DFT results

C4 F6 I2 Te1 (C2/c, no. 15) by rVV10 → average electron effective mass 2.22 m0
Mg1 Pb1 S2 (I-42d, no. 122) by WC → average volume per atom 29 Å3/atom
Ag2TeCl6 (R3), R3 order with 33% unlike pairs by HSE06+D3(BJ) (remark: doubtful: it includes the strain energy of another functional's geometry) → energy relative to the R-3 ordering with 67% unlike pairs 47.07 meV per atom
Ag3 F7 Hf1 (R3m, no. 160) by revTPSS (remark: doubtful) → hole eff. mass (directional harmonic avg.) 3.963 m0
C26H16Te2 (P2_1/c, no. 14) by r2SCAN0 → theoretical energy band gap 3.5 eV
MgCdCoAs2O8 (P1), +0.8% biaxial strain in the (001) plane by PBEsol (remark: doubtful) → hole eff. mass (directional harmonic avg.) 5.072 m0
Cu1 Lu1 O3 (Pm-3m, no. 221) by PBEsol+DMFT → largest persistent d-electron local moment in the paramagnet 0.085 μB, largest instantaneous d-shell magnetic moment 0.953 μB, quasiparticle mass renormalisation 1.296
C28H24N2O4Se4 (P-1, no. 2) by r2SCAN+rVV10 (remark: doubtful) → average electron effective mass 2.05 m0
Fe6 Ir1 V1 (P4/mmm, no. 123) by r2SCAN (remark: doubtful) → ΔHf -0.1 eV atom⁻¹
Al2 Cu1 Ti2 (R3m, no. 160) by EV93 → mean density of states in a window of roughly ±0.2 eV centred on EF 0.729 states/eV per atom
Mo1 Ta4 Zr1 (Amm2, no. 38), biaxially strained by +1.5% in the (010) plane by CHGNet 0.3.0 (machine-learned potential) → average volume per atom 19 Å3/atom
Hg2 S5 Se2 Zn5 (R3m, no. 160), biaxially strained by +0.8% in the (0001) plane by MACE-MPA-0 (machine-learned potential) → average volume per atom 23 Å3/atom